Ba3GeAlSn2 (space group Imm2) (ε_[100] = -4.5%, uniaxial) was studied in r²SCAN+D3(BJ), where its electronic density of states near the Fermi level (within about 0.2 eV) equals 0.496 states/eV per atom, its elastic strain energy equals 15.50 meV/atom and its uniaxial tensile stress (negative in compression) equals -3.276 GPa.
CdAuLa2Si2 (space group P-6m2) was studied in vdW-DF-cx, where its electronic density of states near the Fermi level (within about 0.2 eV) equals 0.840 states/eV per atom.
Al5PdY (space group P4/mmm) (ε_[100] = +1%, uniaxial) was studied in DFT-PBEsol, where its electronic density of states near the Fermi level (within about 0.2 eV) equals 0.312 states/eV per atom, its elastic strain energy equals 0.956 meV/atom and its uniaxial tensile stress (negative in compression) equals 1.711 GPa.
Within AM05, ZnFeMnW (space group F-43m) is found to have an electronic density of states near the Fermi level (within about 0.2 eV) of 0.910 states/eV per atom, an average Fermi velocity of 1.858 10⁵ m/s, a spin polarization ratio near the Fermi energy of -72.52 % and a highest spin magnetic moment among all atomic sites of 0.589 μB.
Within rSCAN, LuCoGa5 (space group P4/mmm) is found to have an electronic density of states near the Fermi level (within about 0.2 eV) of 0.253 states/eV per atom.
Within DFT-PBEsol, FeB-type titanium monosilicide (shear strain of +1.5% between the [010] and [001] directions) is found to have an electronic density of states near the Fermi level (within about 0.2 eV) of 0.299 states/eV per atom, an elastic strain energy of 1.009 meV/atom and a shear component of the stress tensor of 1.482 GPa.
Within HISS, ZrTiSi (space group P4/nmm) is found to have an electronic density of states near the Fermi level (within about 0.2 eV) of 0.582 states/eV per atom.
SnCd2MgO4 (space group Imm2) (10 GPa) was studied in DFT-PBEsol, where its electronic density of states near the Fermi level (within about 0.2 eV) equals 0.124 states/eV per atom.
Within DFT-PBEsol, PdErAs2 (space group P4/nmm) (lattice parameters set to UPdAs2 values) is found to have an electronic density of states near the Fermi level (within about 0.2 eV) of 2.261 states/eV per atom, a spin polarization ratio near the Fermi energy of -71.10 % and a highest spin magnetic moment among all atomic sites of 2.548 μB.
Within MS2, Ti5TaSb2 (space group P-4m2) (+2% uniaxial strain along [001]) (remark: doubtful: the average over energy may be far from the value at the Fermi level itself, and can even change the other way) is found to have an electronic density of states near the Fermi level (within about 0.2 eV) of 1.521 states/eV per atom.
Within DFT-PBEsol, SnAg2BeSe4 (space group I-42m) (+2% biaxial strain parallel to (001), zero out-of-plane strain) is found to have an electronic density of states near the Fermi level (within about 0.2 eV) of 0.121 states/eV per atom, an elastic strain energy of 6.754 meV/atom and an average of the two in-plane principal stresses (tension taken as positive) of 2.202 GPa.
Mn2TiTe6 (space group C2/m) (shear strain of +4.5% between the [010] and [001] directions) was studied in r²SCAN+rVV10, where its electronic density of states near the Fermi level (within about 0.2 eV) equals 0.494 states/eV per atom, its spin polarization ratio near the Fermi energy equals 44.87 % and its highest spin magnetic moment among all atomic sites equals 3.403 μB.
Pd2RuFe (space group P3m1) was studied in DFT-PBEsol, where its electronic density of states near the Fermi level (within about 0.2 eV) equals 1.028 states/eV per atom, its average Fermi velocity equals 3.453 10⁵ m/s, its spin polarization ratio near the Fermi energy equals 15.29 % and its highest spin magnetic moment among all atomic sites equals 2.187 μB.
Within DFT-PBEsol, Zr2B3 (space group Cmcm) (ε_[001] = +1%, uniaxial) is found to have an electronic density of states near the Fermi level (within about 0.2 eV) of 0.394 states/eV per atom, an elastic strain energy of 1.639 meV/atom and a uniaxial tensile stress (negative in compression) of 4.693 GPa.
VTaN (space group P4/nmm) was studied in DFT-PBEsol, where its electronic density of states near the Fermi level (within about 0.2 eV) equals 0.414 states/eV per atom.
Within BLYP, Ta7In (space group Cmmm) is found to have an electronic density of states near the Fermi level (within about 0.2 eV) of 0.795 states/eV per atom.
Within DFT-PBEsol, Mn2Pd3Fe3 (space group Pmmm) (+1.6% (001) biaxial strain) (remark: not the ground state) is found to have an electronic density of states near the Fermi level (within about 0.2 eV) of 1.077 states/eV per atom, a spin polarization ratio near the Fermi energy of -55.19 %, a highest spin magnetic moment among all atomic sites of 3.509 μB, an elastic strain energy of 4.111 meV/atom and an average of the two in-plane principal stresses (tension taken as positive) of 2.825 GPa.
Within DFT-r2SCAN, Al3Zr2 (space group Fdd2) (-3% (001) biaxial strain) is found to have an electronic density of states near the Fermi level (within about 0.2 eV) of 0.495 states/eV per atom, an elastic strain energy of 27.34 meV/atom and an average of the two in-plane principal stresses (tension taken as positive) of -8.207 GPa.
Al3Pd2 (space group P63/mmc) (6 GPa) was studied in DFT-PBEsol, where its electronic density of states near the Fermi level (within about 0.2 eV) equals 0.384 states/eV per atom.
Within DFT-PBEsol, NbTl2Br6 (space group C2/m) is found to have an electronic density of states near the Fermi level (within about 0.2 eV) of 0.952 states/eV per atom.
Within DFT-PBEsol, HfNbCoSi2 (space group C2/m) (+3% biaxial strain in the (010) plane, other dimensions held) is found to have an electronic density of states near the Fermi level (within about 0.2 eV) of 0.641 states/eV per atom, an elastic strain energy of 34.19 meV/atom and an average of the two in-plane principal stresses (tension taken as positive) of 11.64 GPa.
Ga2Pt4ScMg (space group Amm2) was studied in optB88-vdW, where its electronic density of states near the Fermi level (within about 0.2 eV) equals 0.336 states/eV per atom.
Within DFT-PBEsol, Zn2PbSe2Te (space group Immm) is found to have an electronic density of states near the Fermi level (within about 0.2 eV) of 0.240 states/eV per atom.
AlAu3Sr2Ge4 (space group P-4m2) (ε_[001] = +1.6%, uniaxial) was studied in DFT-r2SCAN, where its electronic density of states near the Fermi level (within about 0.2 eV) equals 0.283 states/eV per atom.
Within WC, TaFe6Cd (space group P4/mmm) (on the lattice of TaFe6Ga) is found to have an electronic density of states near the Fermi level (within about 0.2 eV) of 0.875 states/eV per atom, a spin polarization ratio near the Fermi energy of -17.96 % and a highest spin magnetic moment among all atomic sites of 2.140 μB.
Within DFT-PBEsol, GaMgCuIr (space group I-4m2) is found to have an electronic density of states near the Fermi level (within about 0.2 eV) of 0.342 states/eV per atom and an average Fermi velocity of 6.981 10⁵ m/s.
AlB2-type TaB2 (space group P6/mmm) (+3.6% shear strain between [0001] and [11-20]) was studied in WC, where its electronic density of states near the Fermi level (within about 0.2 eV) equals 0.331 states/eV per atom and its average Fermi velocity equals 8.647 10⁵ m/s.
ReTiSTe3 (space group P3m1) was studied in OFR2, where its electronic density of states near the Fermi level (within about 0.2 eV) equals 0.650 states/eV per atom.
Within DFT-PBEsol, SnCuAgY (space group F-43m) (lattice parameters set to YAgCuPb values) is found to have an electronic density of states near the Fermi level (within about 0.2 eV) of 0.343 states/eV per atom.
AlFe4Hf (space group F-43m) (tetrahedral spin order) was studied in DFT (LDA), where its electronic density of states near the Fermi level (within about 0.2 eV) equals 1.322 states/eV per atom, its highest spin magnetic moment among all atomic sites equals 0.958 μB and its energy difference E − E(ferromagnetic start) equals 98.98 meV per Fe atom.
Within DFT (LDA), BC2V6 (space group R-3) (-1% biaxial strain in the (0001) plane) is found to have an electronic density of states near the Fermi level (within about 0.2 eV) of 0.806 states/eV per atom.
AgAu8 (space group I4/mmm) was studied in DFT-r2SCAN, where its electronic density of states near the Fermi level (within about 0.2 eV) equals 0.265 states/eV per atom.